Computed values

out-diffusion of nitrogen at the stepped (101̄5) surface of ruthenium, 4.9 N/nm² adlayer (5/cell), weakest-bound atom, 2.15–4.3 Å deep → subsurface ≤ 2.15 Å deep, most stable site of each range, rest on the surface by RPBE on rescaled rev-vdW-DF2 geometries (remark: not checked against measurements; not the effective barrier, as the route passes a lower minimum that would trap the atom) → energy of the saddle point relative to the starting site, without zero-point energy 1.04 eV
inward diffusion of F at the Si-terminated ZrSi2(021) surface, axes c < a < b, the most weakly bound atom of an adsorbed layer of 4.9 F atoms/nm² (3 per cell), with the others left on the surface, from its most stable site up to 2.58 Å deep to that 2.58 to 5.16 Å deep by BEEF-vdW on rescaled rev-vdW-DF2 geometries (remark: not checked against measurements; metastable, as a structure with another adatom moved lies lower; the saddle leads to a state with another adatom moved; not the effective barrier, as the route passes a lower minimum that would trap the atom) → energy of the saddle point relative to the starting site, without zero-point energy 0.43 eV
out-diffusion of F at the δ-Ni₂Si(100) surface terminated by Ni, with b < a < c, 5.7 F/nm² adsorbed layer (3 per cell), its most weakly bound atom going from the lowest-energy site at depths up to 2.15 Å to the lowest-energy site on the surface, the rest of the layer staying on the surface by r²SCAN+rVV10 on rescaled rev-vdW-DF2 geometries (remark: not checked against measurements; the saddle leads to a state with another adatom moved; not the effective barrier, as the route passes a lower minimum that would trap the atom) → energy of the saddle point relative to the starting site, without zero-point energy 0.24 eV
out-diffusion of hydrogen at the stepped (211) surface of iridium, 15.1 H/nm² adlayer (11/cell), weakest-bound atom, 2.15–4.3 Å deep → subsurface ≤ 2.15 Å deep, most stable site of each range, rest on the surface by RPBE on rescaled rev-vdW-DF2 geometries (remark: not checked against measurements; not the effective barrier, as the route passes a lower minimum that would trap the atom) → energy of the saddle point relative to the starting site, without zero-point energy 0.20 eV
F penetration into W(110), 1.8 F nm⁻², initial state: lowest-energy site ≤ 2.15 Å deep, final state: lowest-energy site 2.15–4.3 Å deep by BEEF-vdW on rescaled rev-vdW-DF2 geometries (remark: not checked against measurements; not the effective barrier, as the route passes a lower minimum that would trap the atom) → energy of the saddle point relative to the starting site, without zero-point energy 1.52 eV
F diffusion into the Co/Si-terminated CoSi(100) surface, 1.3 F nm⁻², initial state: lowest-energy site ≤ 2.15 Å deep, final state: lowest-energy site 2.15–4.3 Å deep by RPBE on rescaled rev-vdW-DF2 geometries (remark: not checked against measurements; the saddle leads to a state with a displaced host atom; not the effective barrier, as the route passes a lower minimum that would trap the atom) → energy of the saddle point relative to the starting site, without zero-point energy 0.66 eV
outward diffusion of F at the Si-terminated hexagonal MoSi2(10-11) surface, the most weakly bound atom of an adsorbed layer of 5.6 F atoms/nm² (4 per cell), with the others left on the surface, from its most stable site up to 2.15 Å deep to that on the surface by rev-vdW-DF2 (remark: not checked against measurements; metastable, as a structure with a displaced host atom lies lower; the saddle leads to a state with another adatom moved; not the effective barrier, as the route passes a lower minimum that would trap the atom) → energy of the saddle point relative to the starting site, without zero-point energy 0.22 eV
outward diffusion of N at the Al-terminated RuAl(100) surface, the most weakly bound atom of an adsorbed layer of 9.8 N atoms/nm² (7 per cell), with the others left on the surface, from its most stable site 2.15 to 4.3 Å deep to that up to 2.15 Å deep by rev-vdW-DF2 (remark: not checked against measurements; the saddle leads to a state with another adatom moved; not the effective barrier, as the route passes a lower minimum that would trap the atom) → energy of the saddle point relative to the starting site, without zero-point energy 1.71 eV
outward diffusion of F at the Si-terminated TaSi2(10-12) surface, the most weakly bound atom of an adsorbed layer of 9.8 F atoms/nm² (10 per cell), with the others left on the surface, from its most stable site 2.15 to 4.3 Å deep to that up to 2.15 Å deep by RPBE on rescaled rev-vdW-DF2 geometries (remark: not checked against measurements; the layer reconstructs the surface, and other reconstructions may be lower; metastable, as a structure with a displaced host atom lies lower; the saddle leads to a state with a displaced host atom; not the effective barrier, as the route passes a lower minimum that would trap the atom) → energy of the saddle point relative to the starting site, without zero-point energy 0.60 eV
O diffusion toward the bulk at the Si-terminated NiSi₂(111) surface, O_ads → O_sub for the weakest-bound of 3 adatoms per cell (5.9 atoms nm⁻²), minimum-energy sites, subsurface site taken within the first 2.58 Å, coadsorbates staying on the surface by rev-vdW-DF2 (remark: not checked against measurements; the layer reconstructs the surface, and other reconstructions may be lower; metastable, as a structure with a displaced host atom lies lower; the saddle leads to a state with a displaced host atom; not the effective barrier, as the route passes a lower minimum that would trap the atom) → energy of the saddle point relative to the starting site, without zero-point energy 1.11 eV
outward diffusion of P at the TiN(100) surface, 1.4 P atoms/nm², from its most stable site 2.15 to 4.3 Å deep to that on the surface by BEEF-vdW on rescaled rev-vdW-DF2 geometries (remark: not checked against measurements; metastable, as a structure with a displaced host atom lies over 1 eV lower; the saddle leads to a state with a displaced host atom; not the effective barrier, as the route passes a lower minimum that would trap the atom) → energy of the saddle point relative to the starting site, without zero-point energy 0.49 eV